Simulation summary

r2SCAN + T-matrix and Boltzmann transport run on 3C-SiC (space group F-43m), interstitial Zn, charge +2, no free-carrier scattering (remark: this method missed its lab check on dopants that give free carriers; the defect's scattering is probably a little low; may not be converged in the phonon mesh; rough, as it's largely extrapolated to long waves) finished: lattice thermal conductivity at 300 K (1e21 defects/cm³) = 79.5 W/(m K)
HSE06 (partly with r2SCAN force constants) + T-matrix and Boltzmann transport run on ZnInGaO4 (space group R3m), point defect B_Ga, chemically ordered cell, 1E20 defects/cc, each of charge +2, B relaxes away from the substitutional site, carrier scattering of phonons omitted, direction-averaged (remark: the same calculation in r2SCAN missed its lab check on dopants that give free carriers; the real, disordered material conducts heat much less well) finished: lattice thermal conductivity at 300 K (with only the defect's mass change) = 24.6 W/(m K)
HSE06 (partly with r2SCAN force constants) + T-matrix and Boltzmann transport run on wurtzite GaN (space group P63mc), point defect Ni_i, defects with charge +2 and 2 unpaired electrons, no phonon scattering by free carriers, mean over crystal directions (remark: the same calculation in r2SCAN missed its lab check on dopants that give free carriers; the defect's scattering is probably a little low; leaves out scattering by the defect's spin or reorientation) finished: lattice thermal conductivity at 300 K (1e17 defects/cm³) = 238 W/(m K), lattice thermal conductivity at 300 K (1e18 defects/cm³) = 234 W/(m K), lattice thermal conductivity at 300 K (1e19 defects/cm³) = 206 W/(m K), lattice thermal conductivity at 300 K (1e20 defects/cm³) = 123 W/(m K), lattice thermal conductivity at 300 K (1e21 defects/cm³) = 51.5 W/(m K)
r2SCAN + T-matrix and Boltzmann transport run on diamond-cubic Ge (space group Fd-3m), interstitial As, charge -1, no free-carrier scattering, 1e20 defects/cm³ (remark: this method missed its lab check on dopants that give free carriers; rough, as an atom is too loosely held to be harmonic) finished: lattice thermal conductivity at 300 K (with only the defect's force-constant change, as if it had no mass) = 29.7 W/(m K)
r2SCAN + T-matrix and Boltzmann transport run on C (space group Fd-3m), Mo on C's site, charge -1, 1 unpaired electron, no free-carrier scattering (remark: this method missed its lab check on dopants that give free carriers; leaves out scattering by the defect's spin or reorientation; rough, as it's largely extrapolated to long waves; rough, as its electronic state depends on the k-points; the force constants are rough) finished: lattice thermal conductivity at 300 K (1e21 defects/cm³) = 115 W/(m K)
PBEsol (partly with r2SCAN force constants) + T-matrix and Boltzmann transport run on wurtzite AlN (space group P63mc), H on N's site, charge +2, no free-carrier scattering, 1e20 defects/cm³, averaged over directions (remark: the same calculation in r2SCAN missed its lab check on dopants that give free carriers) finished: lattice thermal conductivity at 300 K (with only the defect's mass change) = 294 W/(m K)
PBEsol (partly with r2SCAN force constants) + T-matrix and Boltzmann transport run on alpha-Al2O3, point defect Si_Al, q = -1, n_def = 1 × 10²⁰ cm⁻³, no scattering by free carriers (remark: the same calculation in r2SCAN missed its lab check on dopants that give free carriers; the defect's scattering is probably a little low; rough, as a distortion around the defect is nearly unstable) finished: lattice thermal conductivity at 300 K (perpendicular to c) = 23.0 W/(m K), lattice thermal conductivity at 300 K (along c) = 23.5 W/(m K)
HSE06 (partly with r2SCAN force constants) + T-matrix and Boltzmann transport run on beta-Ga2O3, gallium monovacancy (V_Ga), tetrahedrally coordinated Ga site, q = -3, without scattering by free carriers, orientation-averaged (remark: the same calculation in r2SCAN missed its lab check on dopants that give free carriers; the defect's scattering is probably a little low; the change in the bonds probably reaches beyond the atoms calculated; a lower structure may have been missed; this charge state may not be the stable one) finished: lattice thermal conductivity at 300 K (1e17 defects/cm³) = 16.2 W/(m K), lattice thermal conductivity at 300 K (1e18 defects/cm³) = 16.2 W/(m K), lattice thermal conductivity at 300 K (1e19 defects/cm³) = 15.5 W/(m K), lattice thermal conductivity at 300 K (1e20 defects/cm³) = 11.9 W/(m K), lattice thermal conductivity at 300 K (1e21 defects/cm³) = 5.75 W/(m K)